HSE06 hybrid DFT run on tetragonal NbW₇ [P4/mmm, #123], under an applied pressure of 16 GPa finished: calculated band gap = 0.0 eV
HSE06 hybrid DFT run on cubic TiMnIrRu [P4̄3m, #215] finished: net moment = 1.1 μB per atom
GGA-PBEsol run on La4PdO7 [C2/m], -1.5% uniaxial strain along [100] finished: hole mass (harmonic mean over directions) = 1.913 m_e, energy relative to the unstrained cell = 1.870 meV/atom, uniaxial stress, positive in tension = -2.597 GPa
r2SCAN+D3(BJ) run on triclinic C₄H₁₀N₄S₂ [P1̄, #2], under an applied pressure of 4 GPa (remark: doubtful: the cell isn't fully relaxed) finished: hole mass (harmonic mean over directions) = 1.923 m_e
r2SCAN meta-GGA run on monoclinic Ti₃V₂N₄ [C2/m, #12], under an applied pressure of 12 GPa finished: lattice constant a = 9.620 Å, lattice constant b = 2.906 Å, lattice constant c = 7.266 Å, density = 5.823 g/cm³, mean distance to the nearest neighbour = 2.002 Å, shortest distance from V to its first shell of neighbours = 1.947 Å
rev-vdW-DF2 run on monoclinic ordered HfS₁.₅Te₀.₅ [C2/m, #12], under uniaxial strain of +2% in the [010] direction, other dimensions fixed finished: density of states within about 0.4 eV of the Fermi level = 0.129 states/eV per atom, energy relative to the unstrained cell = 2.757 meV/atom, uniaxial stress, positive in tension = 2.024 GPa
HISS run on tetragonal Y₅NiSe₄ [I4/m, #87], biaxial ε_∥ = +0.8%, (001) plane finished: volume = 24 Å³ per atom
HSE06 hybrid DFT run on monoclinic Ag₆Si₂O₇ [C2/m, #12] finished: calculated band gap = 1.5 eV
HSE06 hybrid DFT run on CoCrS₂Br₂, sheet finished: largest spin moment on one atom = 2.798 μB
r2SCAN+rVV10 run on monoclinic NbW₂S₆ [Cm, #8] finished: volume = 18 Å³ per atom
MACE-MPA-0 (machine-learned potential) run on monoclinic ordered Na₀.₅K₀.₅InO [Cm, #8] finished: volume = 22 Å³ per atom
TM run on monoclinic PbCd₃S₄ [Pm, #6] (remark: doubtful: it relaxed to a cell whose proportions differ from the given one's by over 8%) finished: onset of strong absorption (10 per μm) = 2.335 eV, reflectance at 589 nm = 27.86 %, refractive index at 589 nm = 3.215, extinction coefficient at 589 nm = 0.241, refractive index at 193 nm = 1.934, extinction coefficient at 193 nm = 1.883
WC run on trigonal B₂Al₄As₅P [P3m1, #156] (remark: doubtful: the gap is so narrow that the bands may be inverted) finished: hole mass (harmonic mean over directions) = 0.229 m_e
BEEF-vdW run on orthorhombic TaNbRu₃ [Cmmm, #65] (remark: doubtful: it includes the strain energy of another functional's geometry) finished: energy relative to the Cmcm order = 0.302 meV/atom
SevenNet-0+D3(BJ) (machine-learned potential) run on triclinic C₁₀H₁₂P₂O₄ [P1̄, #2], under an applied pressure of 1 GPa finished: volume = 9 Å³ per atom
r2SCAN meta-GGA run on monoclinic YAgSn₂S₄ [P2/m, #10] finished: volume = 23 Å³ per atom
r2SCAN meta-GGA run on CoN [P-6m2] finished: density = 7.660 g/cm³, mean distance to the nearest neighbour = 2.003 Å, lattice constant a = 2.678 Å, lattice constant c = 2.547 Å, shortest distance from Co to another atom = 2.003 Å
PBEsol+DMFT run on trigonal ScNb₃C₂P₂ [P3m1, #156], uniaxial strain ε = -0.5% along [11̄00] finished: largest lasting moment of a d shell in the paramagnet = 0.040 μB, largest instantaneous moment of a d shell = 1.684 μB, mass enhancement of the quasiparticles = 1.061
r2SCAN meta-GGA run on Rh4BiP3S4 [P1], P1 order with 42% unlike pairs finished: energy of formation = -0.7 eV per atom
HSE06+D3 run on rhombohedral C₄Cl₃CoO₄Si [R3, #146], under an applied pressure of 3 GPa finished: change in volume = -17.77 %
GGA-PBEsol run on orthorhombic SrMnIrAs₂ [F222, #22] finished: density of states within about 0.4 eV of the Fermi level = 0.538 states/eV per atom, largest spin moment on one atom = 2.447 μB
HSE06 hybrid DFT run on orthorhombic CaCoIn [Pnma, #62], under an applied pressure of 1 GPa finished: volume = 20 Å³ per atom
PET-OMat-S (machine-learned potential) run on CsLaAs [Imm2] finished: lowest optical phonon at the zone centre (negative if imaginary) = -66.13 cm⁻¹
AM05 run on tetragonal ordered Mg₀.₅Cd₀.₅Y₃Al₂ [P4/mmm, #123] (remark: doubtful: it includes the strain energy of another functional's geometry) finished: energy of formation = -0.4 eV per atom